Computed values

Q: What does the study of a defect (r2SCAN+rVV10, against HSE06's band edges) give for interstitial Br in Ag2In2Te3Se [C2]?
A: The defect's formation energy in mid-gap, under the growth that favours it is 1.79 eV and the interstitial's formation energy in mid-gap, from its element is 0.71 eV.

Task: estimate the the study of a defect (r2SCAN+rVV10, against HSE06's band edges) result for a substitutional Ga impurity at the Sn site in CdSnSbP [Cc].
Answer: defect's formation energy in mid-gap, under the growth that favours it 0.54 eV

Task: estimate the the study of a defect (r2SCAN+rVV10, against HSE06's band edges, with one trapped carrier's self-interaction removed) result for a substitutional Cu impurity at the Mg site in Mg2Cd3Se5 [I-4m2].
Answer: defect's formation energy in mid-gap, under the growth that favours it 0.32 eV

Task: estimate the the study of a defect (r2SCAN, against HSE06's band edges) result for Ca on Ga's site in Ga2SiS [I-42d].
Answer: defect's formation energy in mid-gap, under the growth that favours it 3.34 eV